DFT results

At the PBE level, BaSn (space group Cmcm) shows a DOS near E_F (about ±0.2 eV) of 0.404 states/eV per atom.
According to PBEsol, Al4AsP3 (space group P63mc, No. 186) has a calculated density of 2.720 g/cc, a nearest-neighbor distance averaged over all atoms of 2.379 Å, a unit-cell parameter a of 7.795 Å, a c of 6.399 Å, an avg. distance from As to its 4 NNs of 2.445 Å and an avg. distance from P to its 4 NNs of 2.373 Å.
According to PBE+D3(BJ), Bi substituting for S in WMoSSe3 (space group P3m1) (1 in 4) has a unit-cell parameter a of 3.264 Å, a c of 12.88 Å, an average distance from the dopant site to its 3 nearest neighbors of 2.842 Å and a lattice volume change on a per-atom basis of 3.436 %.
At the r2SCAN level, Si3Ge5 (space group Cm, No. 8) (remark: doubtful) shows a mixing energy relative to Si and Ge in the C2/m structure of 4.719 meV atom⁻¹.